{"formula": "ZrNbMn4", "sg": "F-43m", "case": "parallel magnetic moments", "xc": "PBEsol", "mean atomic volume [Å^3/atom]": 13.3}